First-principles data

compound & space group & functional & result \\
\hline
triclinic cupric tungstate & - & HSE06 & theoretical smallest valence-to-conduction band separation at the same k-point 3.59 eV \\
NbMo3B5 & Cmcm & r²SCAN & bulk modulus B 315 GPa \\
MgAl6As4Se4 & I-42m & r2SCAN+rVV10 & magnetic moment per atom 0.00 Bohr magnetons per atom \\
NaB5C & P4mm & r²SCAN & formation energy -0.18 eV per atom \\